Computed values

Cs3PdBi (Cmcm)
functional: r2SCAN+rVV10
magnetic moment per atom: 0.0 μB per atom